Computed values

amorphous MoO3 with 4.1 OH/nm² (model of the native oxide on Mo), reaction Ru(tmm)(CO)3 → Ru(tmm)(CO)2* + CO (Ru(tmm)(CO)3 = tricarbonyl(trimethylenemethane)ruthenium) at a full inhibitor layer of (dimethylamino)trimethylsilane (bound by SiMe3(NMe2) + H* → SiC3H9* + C2H7N; 2.7 per nm²), less one molecule per cell,, simulation cell cross-section 1.46 nm² by rev-vdW-DF2//r²SCAN+rVV10 (remark: not checked against measurements; from a constrained structure, not a true saddle; one patch of a glass that a learned potential made) => shift of the transition-state energy by the inhibitor (inhibited less uninhibited surface, each at its best site) 0.29 eV
a-Al2O3 (7.2 OH/nm²), reaction MoF6 → MoF5* + F* at a full inhibitor layer of butylphosphonic acid (bound by BuPO3H2 + OH* → PC4H10O3* + H2O; 5.4 per nm²), simulation cell cross-section 1.11 nm² by rev-vdW-DF2//r²SCAN+rVV10 (remark: not checked against measurements; from a constrained structure, not a true saddle; one patch of a glass that a learned potential made; the reference layer relaxed to a lower form; the slab has a lower form) => shift of the transition-state energy by the inhibitor (inhibited less uninhibited surface, each at its best site) 6.19 eV
clean Cu(111) surface, reaction Ru(tmm)(CO)3 → Ru(tmm)(CO)2* + CO* (Ru(tmm)(CO)3 = tricarbonyl(trimethylenemethane)ruthenium) at a full inhibitor layer of 1,3-dimethylimidazol-2-ylidene (bound by IMe → C5H7N2* + ½ H2; 3.4 per nm²), less one molecule per cell,, simulation cell cross-section 1.48 nm² by r²SCAN+rVV10 (remark: not checked against measurements; the inhibitors move aside, over an unknown barrier) => shift of the transition-state energy by the inhibitor (inhibited less uninhibited surface, each at its best site) 0.74 eV